Formula	Space group	Case	Theory	Result
tetragonal MnCoNi₆	No. 123	-	LAK	DOS at the Fermi level 0.759 states/eV per atom; spin polarization near E_F -65.40 %; largest atomic spin magnetic moment 3.651 Bohr magnetons
Ru3PtRh2	P3m1	-	DFT (LDA)	DOS at the Fermi level 1.158 states/eV per atom
δ′-dititanium nitride	No. 141	(001)-plane biaxial strain: -3%	DFT-PBEsol	DOS at the Fermi level 0.342 states/eV per atom; energy difference ΔE with respect to the unstrained lattice 37.63 meV/atom; average in-plane normal stress (+ tensile, − compressive) -17.54 GPa
monoclinic CoPdSi₂	No. 4	-	DFT-PBEsol	DOS at the Fermi level 0.442 states/eV per atom
CsCu4Se3	P4/mmm	on the lattice of CsAu4Se3	RPBE	DOS at the Fermi level 0.478 states/eV per atom
Tl5Ga3	C2/m	-	rSCAN	DOS at the Fermi level 0.477 states/eV per atom
trigonal ScGe₂GaTe₅	No. 156	-	rVV10	DOS at the Fermi level 0.438 states/eV per atom
orthorhombic cobalt monoboride (CoB)	No. 63	uniaxial [100] strain of +2.4%	DFT-PBEsol	DOS at the Fermi level 0.368 states/eV per atom; mean Fermi velocity ⟨v_F⟩ 3.070 10⁵ m/s